Simulation summary

formula & space group & system & functional & volume [Å³/atom] \\
\hline
Sn4Li12H & Pm & NM calculation & r²SCAN & 17.0 \\
Rh3Ni & Pmmn & - & r²SCAN & 13.2 \\
VO2F & P21/c & - & r2SCAN+U+rVV10 & 12.3 \\
Ti10O9 & C2/m & - & r²SCAN & 10.5 \\